Computed values

Within r2SCAN+rVV10, orthorhombic RbLiLa2S4 in Cmcm is found to have an enthalpy of formation of -2.17 eV atom⁻¹.
Within r2SCAN+rVV10, rhombohedral RbLaSeS in R3m is found to have a S quadrupolar coupling constant CQ (absolute value) of 0.263 MHz and a highest pure quadrupole resonance frequency of sulfur of 0.131 MHz.